Simulation summary

m-HfO2, lutetium–tantalum defect pair (Lu_Hf–Ta_Hf), charge -1, spin 1/2, about C1 symmetry, nucleus: Hf with 7 O at 2.06 to 2.25 Å, 3.43 Å from the atom with the most spin | PBEsol on HSE06 geometries (remark: hardly checked against measurements for such a metal; the isotropic part lacks core polarization) | isotropic ¹⁷⁷Hf hyperfine coupling a: 16.9 MHz | axial ¹⁷⁷Hf hyperfine coupling b (A∥ = a + 2b): 0.56 MHz